- LaF3 (lanthanum(III) fluoride) (P63/mmc, hexagonal), uniaxial strain ∥ [0001]: +2%: LDA threshold energy for strong absorption (10 per micrometer) 6.406 eV, optical reflectivity at a wavelength of 589 nm 7.654 %, refractive index at a wavelength of 589 nm 1.765, extinction coefficient at 589 nm 0.000, refractive index at a wavelength of 193 nm 2.353, extinction coefficient at 193 nm 0.159 [experiment: unstrained LaF3 (P-3c1): refractive index 1.592 (single crystal, at 1064 nm, 300 K)]
- Nb2Os3Sn2 (R3m, rhombohedral): GGA-PBEsol threshold energy for strong absorption (10 per micrometer) 1.198 eV, optical reflectivity at a wavelength of 589 nm 56.67 %, refractive index at a wavelength of 589 nm 5.765, extinction coefficient at 589 nm 2.731, refractive index at a wavelength of 193 nm 1.554, extinction coefficient at 193 nm 2.466
- AgH4WNS4 (I-4, tetragonal): DD-RSH-CAM threshold energy for strong absorption (10 per micrometer) 3.386 eV, optical reflectivity at a wavelength of 589 nm 17.89 %, refractive index at a wavelength of 589 nm 2.466, extinction coefficient at 589 nm 0.000, refractive index at a wavelength of 193 nm 2.162, extinction coefficient at 193 nm 0.867
- Cu2HgSiSSe3 (Cm, monoclinic): LC-ωPBE (remark: doubtful: the result may have an error that comes from the set-up or the analysis) threshold energy for strong absorption (10 per micrometer) 5.744 eV
- YLuN2 (P-3m1, trigonal), 16 GPa: HSE threshold energy for strong absorption (10 per micrometer) 1.546 eV, optical reflectivity at a wavelength of 589 nm 29.11 %, refractive index at a wavelength of 589 nm 2.951, refractive index at a wavelength of 193 nm 2.349, extinction coefficient at 193 nm 0.806
- InAl5P2As4 (P3m1), -1.5% biaxial strain in the (0001) plane: HLE17 threshold energy for strong absorption (10 per micrometer) 2.932 eV, optical reflectivity at a wavelength of 589 nm 25.41 %, refractive index at a wavelength of 589 nm 3.030, extinction coefficient at 589 nm 0.082, refractive index at a wavelength of 193 nm 1.895, extinction coefficient at 193 nm 2.606
- Ba2BiTaO6 (R-3, rhombohedral), 2 GPa: EV93 threshold energy for strong absorption (10 per micrometer) 3.450 eV, optical reflectivity at a wavelength of 589 nm 17.41 %, refractive index at a wavelength of 589 nm 2.432, extinction coefficient at 589 nm 0.000, refractive index at a wavelength of 193 nm 1.816, extinction coefficient at 193 nm 1.448
- Cd2PbSe2Te (P3m1, trigonal): SCAN threshold energy for strong absorption (10 per micrometer) 1.841 eV, optical reflectivity at a wavelength of 589 nm 29.34 %, refractive index at a wavelength of 589 nm 3.162, extinction coefficient at 589 nm 0.760, refractive index at a wavelength of 193 nm 1.645, extinction coefficient at 193 nm 1.509
- CdSnO3 (cadmium metastannate) (R-3c, rhombohedral), (0001) biaxial strain, ε = +2%: GGA-PBEsol threshold energy for strong absorption (10 per micrometer) 2.588 eV, optical reflectivity at a wavelength of 589 nm 18.14 %, refractive index at a wavelength of 589 nm 2.430, extinction coefficient at 589 nm 0.331, refractive index at a wavelength of 193 nm 2.027, extinction coefficient at 193 nm 0.897
- Rb2LaYO4 (P2/m): r²SCAN threshold energy for strong absorption (10 per micrometer) 4.713 eV, optical reflectivity at a wavelength of 589 nm 10.21 %, refractive index at a wavelength of 589 nm 1.939, extinction coefficient at 589 nm 0.000, refractive index at a wavelength of 193 nm 2.320, extinction coefficient at 193 nm 0.656
- PbMg2Cl6 (P-31m, trigonal), [1-100], [11-20] shear strain component = +1.12%: BEEF-vdW threshold energy for strong absorption (10 per micrometer) 4.429 eV, optical reflectivity at a wavelength of 589 nm 10.60 %, refractive index at a wavelength of 589 nm 1.965, extinction coefficient at 589 nm 0.000, refractive index at a wavelength of 193 nm 1.193, extinction coefficient at 193 nm 0.519
- Cu2HgGeS4 (Pmn21, orthorhombic), 12 GPa: Hartree-Fock threshold energy for strong absorption (10 per micrometer) 8.778 eV, optical reflectivity at a wavelength of 589 nm 11.88 %, refractive index at a wavelength of 589 nm 2.052, extinction coefficient at 589 nm 0.000, refractive index at a wavelength of 193 nm 2.257, extinction coefficient at 193 nm 0.000